Calculated properties

| crystal | symmetry | case | theory | remark | result |
|---|---|---|---|---|---|
| amorphous In-Ga-Zn-O (In:Ga:Zn = 3:1:2) | - | O atom (bonded to 2 In and 2 Zn; 3.76 Å from the defect) at an O vacancy (charge 0; the missing O was bonded to 3 In; nearest metals In at 1.3 Å, In at 1.9 Å, In at 2.6 Å, In at 3.6 Å and Zn at 3.8 Å) | r2SCAN | not checked against measurements; a learned potential made the glass; with the core hole its sign may differ | O 1s BE shift (initial state only) vs. mean O BE of the defect-free film -0.09 eV; initial-state O 1s core-level binding energy shift relative to the same atom in the defect-free structure -0.06 eV |
| amorphous HfO$_2$ with 6.7 OH/nm² | - | reaction [C2H3O2]* + Ru(tmm)(CO)3 → [C2H3O2]Ru(tmm)(CO)2* + CO (Ru(tmm)(CO)3 = tricarbonyl(trimethylenemethane)ruthenium) at a full inhibitor layer of acetic acid (bound by AcOH + OH* → C2H3O2* + H2O; 6.7 per nm²), less one molecule per cell,, 1.19 nm² periodic slab, gas held at 10 Pa | transition-state theory on ωB97M-V//r2SCAN+rVV10 | not checked against measurements; an unconfirmed saddle; one patch of a glass that a learned potential made; with estimated vibrations | log10(net TOF / s⁻¹) at 150 °C, without competing reactions -14.0; log10(net TOF / s⁻¹) at 250 °C, without competing reactions -11.4; log10(net TOF / s⁻¹) at 350 °C, without competing reactions -9.6 |
| Al$_3$Ir | P6$_3$/mmc, #194 | V_Al–V_Ir complex | r2SCAN | not checked against measurements; a lower path may exist; may not be converged with the cell's size; the crystal distorts easily, so it may depend on the cell | migration volume along c 2.9 Å3; attempt frequency ν* along the c axis (Vineyard) 930 THz; magnitude of the imaginary frequency at the saddle point along c 2.2 THz |
| bixbyite Y$_2$O$_3$ | - | oxygen divacancy (V$_\text{O}$–V$_\text{O}$), charge +1, spin 1/2, about C2 symmetry, nucleus: O with 4 Y at 2.18 to 2.35 Å, 5.45 Å from the atom with the most spin, mean of 2 alike | HSE06 | - | ¹⁷O hyperfine coupling (A$_{xx}$ + A$_{yy}$ + A$_{zz}$)/3 -6.04 MHz; uniaxial hyperfine constant b of the oxygen-17 nucleus (A∥ = a + 2b) -0.93 MHz; e²qQ/h for ¹⁷O -0.73 MHz; η$_Q$ 0.48; Voronoi spin population of the atom 0.006 electrons; site-projected net spin of s character (PAW sphere) 0.001 electrons |
| Si-terminated TaSi$_2$(10$\bar{1}$2) slab with P substituted at one Si site 1.9 Å below the surface | - | - | RPBE on rescaled rev-vdW-DF2 geometries | the same calculation in rev-vdW-DF2 missed its lab check on pure metals | substitution energy of P for Si (P referenced to gas-phase PH$_3$ minus 3/2 H$_2$, Si to solid Si) -0.11 eV; E$_{seg}$ (vs. equivalent site 4.2 Å deep, negative when this site is preferred) -0.22 eV |
| HF on bare alpha-Al$_2$O$_3$(0001) | - | coverage 0.73 per nm², reacted: split into F (on Al) and H (on O), 1 F-H bond opened | ωB97M-V//r2SCAN+rVV10 | not checked against measurements | reactive adsorption energy relative to the gas-phase molecule (negative = exothermic) -2.37 eV |
| wurtzite CdSe | P6$_3$mc, #186 | N substituting for Se (N$_\text{Se}$) | DD-RSH-CAM | a lower state may be missing; this method missed its lab check on levels | zero-phonon energy for electron capture at a centre of charge 0 1.24 eV; relaxation energy for electron capture in charge state 0 1.90 eV; mean phonon energy E$_{ph}$ for capture of an electron by the 0 charge state 10 meV; Huang–Rhys factor (lower bound) for electron capture in the 0 charge state 193.9; classical barrier for nonradiative electron capture in the 0 charge state 0.06 eV |
| amorphous InGaZnO4 of low density (4.75 g/cm³) | - | O atom (bonded to 2 In and 1 Ga; 2.82 Å from the defect) at an O vacancy (charge 0; the missing O was bonded to 2 In and 1 Ga; nearest metals Ga at 1.4 Å, In at 1.7 Å, In at 2.3 Å, Ga at 3.3 Å and Zn at 3.8 Å) | r2SCAN | such values missed their lab check; a learned potential made the glass | ¹⁷O C_Q 5.20 MHz; asymmetry parameter η of the electric field gradient tensor 0.23 |
| α-cristobalite SiO$_2$(101) with 4.9 Q³ silanols/nm² | - | C atom (in C6H17HfN2O2; bonded to 3 H and N; one of 2 alike) of the adsorbed product of the step O-Hf(NEtMe)3* + H2O2 → O-Hf(NEtMe)2(OOH)* + HNEtMe (earlier: Hf(NEtMe)4 binds at O-H and loses NEtMe as HNEtMe), at a coverage of 0.61/nm² | PBEsol ΔSCF on r2SCAN+rVV10 geometries | not checked against measurements; the product may have lower forms | E$_B$(C 1s) − E$_B$(C 1s of C bonded to 3 H and one N in gaseous TEMAH) -0.11 eV |
| rhombohedral MoS$_2$ | - | Na interstitial (Na$_\text{i}$), chemical potentials referenced to the elemental phases | r2SCAN+rVV10 with HSE06 band edges | a lower state may be missing; not checked against measurements | formation energy with the Fermi level at midgap -0.50 eV; most stable charge state with the Fermi level at midgap 1 e |
| H-terminated Ge(110) (apart from the reaction site) | - | band of the Ge-H stretch of GeH bonded to three Ge (one mode per cell) at the reacting site before the step SiH2Cl2(g) → SiHCl2* + H* (at two bonded surface atoms (bare Ge and bare Ge)), simulation cell of 1.4 nm² | rev-vdW-DF2 | - | average length of the stretching bonds 1.566 Å |
| isolated neutral Co–I atom pair | - | different orbitals for different spins, lowest state found | scalar-relativistic Hartree-Fock | unlike r2SCAN's | difference between the numbers of majority- and minority-spin electrons at 0.35 Å 2; difference between the numbers of majority- and minority-spin electrons at 0.4 Å 0.00; difference between the numbers of majority- and minority-spin electrons at 1.2 Å 0.00; difference between the numbers of majority- and minority-spin electrons at 1.8 Å 4; difference between the numbers of majority- and minority-spin electrons at 2 Å 4; difference between the numbers of majority- and minority-spin electrons at 2.2 Å 4 |
| adsorbed Mo(CH$_2$CHCH$_2$)(CO) on Mo(321) | - | - | rev-vdW-DF2 | this method missed its lab check | E$_f$ (vs. Mo(s), CH$_4$(g), H$_2$O(g), H$_2$(g)) 1.74 eV |
| gas-phase dissociation SnH2(OMe)2 → SnH(OMe)2 + H | - | - | r2SCAN-D4//ωB97X-D3(BJ) | not checked against measurements | D_0 2.89 eV |
| gas-phase dissociation ZnF(acac)⁺ → ZnF⁺ + acac | - | acac: acetylacetonato | ωB97M-V//ωB97X-D3(BJ) | not checked against measurements | dissociation energy D_0 4.64 eV |
| gaseous Ta(NtBu)Br | - | name: bromo(tert-butylimido)tantalum | ωB97M-V//ωB97X-D3(BJ) | a ground state's spin is unsure; spin-contaminated | ΔE$_{relax}$ (cation, neutral geometry → cation geometry) -0.23 eV; anion relaxation energy (E$_{relaxed}$ − E$_{neutral}$ geometry) -0.38 eV |
| oxidation of the Si–Ge bond in the SiGe cluster model Si(GeH$_3$)(OH)$_2$-GeH$_3$ by ClO⁻ in water | - | stepwise oxidative pathway, 1 M etchant, 3 added explicit waters | LC-ωPBE-D3(BJ)/SMD//B3LYP-D4 | this method missed its lab check | Gibbs free energy of association of the separated reactants into the reactant complex at 25 °C 17.9 kJ/mol; Gibbs free energy of the intermediate (adduct) relative to the separated reactants at 25 °C 39.1 kJ/mol; Gibbs energy of the second transition state relative to the separated reactants (Ge-O forms, Si-Ge breaks and O-Cl breaks, 25 °C) 59.4 kJ/mol; Gibbs free energy of the product complex relative to the separated reactants at 25 °C -429.1 kJ/mol |
| MnCl$_2$(10$\bar{1}$4) slab | - | reaction Mn* + pyridine(g) → Mn(py)* (py = pyridine) at a top Mn atom (originally bonded to 5 Cl), cell area 1.58 nm² | rev-vdW-DF2//r2SCAN+rVV10 | not checked against measurements | reaction energy of the ligand uptake step -1.12 eV |
| single Al adatom on Al(111) under 3% biaxial compressive strain | - | - | r2SCAN+rVV10 | this method missed its lab check on metal adatoms | adsorption energy relative to the free atom (negative = bound) -2.594 eV |
| 3C-SiC | - | H substituting for C (H$_\text{C}$), charge state +1, H relaxed off-center, resembling an interstitial–vacancy pair | r2SCAN | - | minimum principal value of the onsite force-constant tensor Φ$_{ii}$ of the hydrogen atom 3.0 eV/Å²; middle eigenvalue of the on-site force-constant matrix of H 3.5 eV/Å²; maximum principal value of the onsite force-constant tensor Φ$_{ii}$ of the hydrogen atom 7.9 eV/Å² |
| gaseous AuF2⁺ | - | triplet, cation of: gold difluoride | PBE0-D3(BJ)//ωB97X-D3(BJ) | the singlet is spin-contaminated, so the true gap is probably about twice this | electronic energy of the singlet state with respect to the triplet state 0.11 eV |
| the reaction SiBr* → Br* + Si* on Mo/Si-terminated tetragonal MoSi2(110) | - | - | rev-vdW-DF2 | this method missed its lab check | reaction barrier measured from the adsorbed reactant 0.04 eV |
| clean (001) surface of C54-phase TiSi$_2$ compared with an amorphous HfO$_2$ surface bearing 6.7 OH/nm² | - | initial uptake of tetrakis(dimethylamido)hafnium after the inhibitor acetylacetone (enol) (100 Pa; a full layer wherever it stays), gas-phase precursor at a pressure of 10 Pa | transition-state theory on optB88-vdW//r2SCAN+rVV10 (no better than guessing on published processes) | r2SCAN+rVV10 missed its lab check on sticking probabilities; first steps on ideal surfaces, not a film's selectivity; one patch of a glass that a learned potential made; the limits are for a further step that takes 1 s or no time; the slab has a lower form; this approach missed its lab check on selectivity; uptake on HfO2 may be too low | lower limit of log10(uptake rate on TiSi$_2$(001) / uptake rate on HfO$_2$) at 150 °C -10.0; lower limit of log10(uptake rate on TiSi$_2$(001) / uptake rate on HfO$_2$) at 250 °C -8.2; lower limit of log10(uptake rate on TiSi$_2$(001) / uptake rate on HfO$_2$) at 350 °C -7.0; log10(r_TiSi$_2$(001)/r_HfO$_2$) upper bound (150 °C) -3.9; log10(r_TiSi$_2$(001)/r_HfO$_2$) upper bound (250 °C) -0.6; log10(r_TiSi$_2$(001)/r_HfO$_2$) upper bound (350 °C) 0.2 |
| diamond cubic Si | - | V_Si, q = +2, without phonon-carrier scattering | HSE06 (partly with r2SCAN force constants) + T-matrix and Boltzmann transport | the same calculation in r2SCAN missed its lab check on dopants that give free carriers; the change in the bonds probably reaches beyond the atoms calculated; from a small supercell, whose images affect the defect strongly; a lower structure may have been missed; this charge state may not be the stable one; rough, as an atom is too loosely held to be harmonic | defect concentration for a 10% reduction in lattice thermal conductivity at 300 K 9.7e+17 cm⁻³; defect concentration for a 50% reduction in lattice thermal conductivity at 300 K 2.5e+19 cm⁻³ |
| beta-Si$_3$N$_4$ | P6$_3$/m, #176 | Ta substituting for Si (Ta$_\text{Si}$), total magnetic moment 1 μB for q = -2 and 0 μB for q = -3 | r2SCAN | one vibration describes it poorly; such barriers missed their lab check, and real ones can be far lower | classical barrier to electron trapping by the defect in charge state -2, from configuration-coordinate curves 0.78 eV; Marcus activation energy for electron capture by the defect in charge state -2 0.24 eV; ΔE$_b$ for h⁺ capture (Marcus), initial charge state -3 1.90 eV |
| wurtzite GaN co-doped with Li (12.5% of cation sites) and Hf (25% of cation sites) | - | zero stress, one Ga$_{30}$Hf$_{12}$Li$_6$N$_{48}$ special quasirandom structure (SQS) | HSE06 | this method missed its lab check | calculated electronic band gap (counting any defect levels) 2.74 eV |
| gas-phase electron-impact dissociative ionization WF$_5$(SH) + e⁻ → SH⁺ + WF$_5$ + 2e⁻ | - | - | B2GP-PLYP-D3(BJ)//ωB97X-D3(BJ) | not checked against measurements | thermochemical threshold E$_{th}$(0 K) 12.74 eV |
| gas-phase dissociation Nb(NtBu)Cl2 → NbCl2 + NtBu | - | - | ωB97M-V//ωB97X-D3(BJ) | not checked against measurements | D_0 5.26 eV |
| isolated neutral Ge–Se atom pair | - | different orbitals for different spins, lowest state found | scalar-relativistic r2SCAN | - | ⟨S²⟩ at 2 Å 0.00 |
| clean ruthenium (0001) surface | - | reaction [C2H3O2]* + Hf(MeCp)2Me(OMe) → Me* + [C2H3O2]Hf(MeCp)2(OMe)* (Hf(MeCp)2Me(OMe) = methoxo(methyl)bis(methylcyclopentadienyl)hafnium) at a full inhibitor layer of acetic acid (bound by AcOH → C2H3O2* + ½ H2; 7.6 per nm²), 1.57 nm² periodic slab, gas held at 10 Pa | transition-state theory on rev-vdW-DF2//r2SCAN+rVV10 | not checked against measurements; from a constrained structure, not a true saddle; with estimated vibrations | log10 of the forward rate constant from the adsorbed state (s⁻¹) at 250 °C -32.7 |
| monolayer InSe on a polar monolayer of α-In2Se3 | - | 1×1 on 1×1 cells, the polar layer strained to fit, as the polar layer's dipole switches from away from InSe to toward it | rev-vdW-DF2 with spin-orbit coupling | not checked against measurements | Δ[⟨φ⟩(InSe atoms) − ⟨φ⟩(polar-layer atoms)] 1.022 V |
| aqueous wet-etch step in which water, with help from HF, breaks the Si-O bond of the low-k OSG model Si(OSiH$_3$)$_2$(CH$_3$)-OSiH$_3$ | - | extra explicit H2O: 3, etchant: 1 mol/L, pathway: direct, no adduct | LC-ωPBE-D3(BJ)/SMD//B3LYP-D4 | this method missed its lab check | Gibbs free energy of association of the separated reactants into the reactant complex at 25 °C 33.6 kJ/mol; Gibbs energy of activation Δ‡G at 25 °C referenced to the separated reactants (Si–O bond making and breaking, 5 hydrogen transfers) 100.6 kJ/mol; Gibbs free energy of the product complex relative to the separated reactants at 25 °C 38.5 kJ/mol |